First-principles data

[HSE06 on r2SCAN geometries] low-density amorphous structure of InGaZnO4 at 5.24 grams per cubic centimetre, O atom (bonded to 1 In, 1 Ga and 1 Zn; 3.46 Å from the defect) at interstitial H (charge -1; as H on metal; nearest metals In at 1.8 Å, In at 1.9 Å, Zn at 2.6 Å, Ga at 2.8 Å and In at 3.4 Å) (remark: such values missed their lab check; a learned potential made the glass; usually not the lowest form at this charge; includes a lasting rearrangement of the glass): ¹⁷O QCC (C_Q) = 5.33 MHz